Computed values

formula	space group	system	method	E_surf [J/m2]
GdCu5In	R-3m	(10-17) surface	DFT (r2SCAN)	1.41